First-principles data

WC gives TaNbC2 (tantalum niobium carbide) (P4/mmm) ([110] axis strained uniaxially by +1.5%) a lowest q = 0 optical phonon frequency ν_opt (minus sign if imaginary) of 172.8 cm^-1. r²SCAN predicts that NaPt2 intermetallic (Fd-3m) (with the lattice vectors of NaAg2) has a lowest q = 0 optical phonon frequency ν_opt (minus sign if imaginary) of 65.39 cm^-1. SevenNet-l3i5 (machine-learned potential) predicts that RbZnCO3F (P-6m2) has a lowest q = 0 optical phonon frequency ν_opt (minus sign if imaginary) of -315.9 cm^-1. r²SCAN predicts that willemite-II silicon nitride (under 16 GPa pressure) has a lowest q = 0 optical phonon frequency ν_opt (minus sign if imaginary) of 288.1 cm^-1. SevenNet-0 (machine-learned potential) predicts that Sr2HfTiO6 (strontium hafnium titanium oxide) (Pmm2) has a lowest q = 0 optical phonon frequency ν_opt (minus sign if imaginary) of -146.3 cm^-1. PBEsol gives LiCuBr2 (lithium copper bromide) (Pmn2_1) (with the lattice vectors of LiCuCl2) a lowest q = 0 optical phonon frequency ν_opt (minus sign if imaginary) of 15.60 cm^-1 and an average ε∞ of 5.003. PBEsol predicts that CuGaSSe (Pmm2) has a lowest q = 0 optical phonon frequency ν_opt (minus sign if imaginary) of 65.88 cm^-1. LDA predicts that SnCdSeTe (P4mm) has a lowest q = 0 optical phonon frequency ν_opt (minus sign if imaginary) of 25.43 cm^-1.